DFT results

The (11-20) surface of AlP (aluminum phosphide) (space group P6_3mc, #186) was studied in r2SCAN+rVV10, where its VBM depth below vacuum equals 6.03 eV.